a free-standing (001) slab of tetragonal (P42/nmc) Hf0.5Zr0.5O2 with 4 cation layers (indexed on a 3.6 × 3.6 × 5.2 Å cell, Hf and Zr in alternate planes, in-plane lattice relaxed, with areas as cut, bare) was studied in r²SCAN+rVV10 (remark: this method missed its lab check; the film left that phase as it relaxed, and what it became depends on the search), where its change from the bulk in the spacing between cation layers 1 and 2 (counted from the surface, mean of both faces) equals -5.3 % and its change from the bulk in the spacing between cation layers 2 and 3 (counted from the surface, mean of both faces) equals 6.8 %.
a slab model of the orthorhombic Pca21 HfO2 (101) surface (free-standing, 8 cation layers) (top and bottom surfaces each with 4 adsorbed H2O per 36 Å² cell, polar direction c) was studied in r²SCAN+rVV10 (remark: not checked against measurements; it may have no barrier to the lower form; only metastable), where its change from the bulk in the spacing between cation layers 1 and 2 (counted from the polarization's positive face) equals -7.6 %, its change from the bulk in the spacing between cation layers 2 and 3 (counted from the polarization's positive face) equals 2.6 %, its change from the bulk in the spacing between cation layers 3 and 4 (counted from the polarization's positive face) equals 1.5 %, its change from the bulk in the spacing between cation layers 4 and 5 (counted from the polarization's positive face) equals 1.2 %, its change from the bulk in the spacing between cation layers 5 and 6 (counted from the polarization's positive face) equals 1.6 % and its change from the bulk in the spacing between cation layers 6 and 7 (counted from the polarization's positive face) equals 0.7 %.
Within r²SCAN+rVV10, a free-standing (101) slab of tetragonal (P42/nmc) ZrO2 with 5 cation layers (indices referred to a 3.6 × 3.6 × 5.2 Å cell, 1 O adsorbed as peroxide per 45 Å² surface cell on each side) (remark: not checked against measurements) is found to have a change from the bulk in the spacing between cation layers 1 and 2 (counted from the surface, mean of both faces) of -1.8 % and a change from the bulk in the spacing between cation layers 2 and 3 (counted from the surface, mean of both faces) of -0.2 %.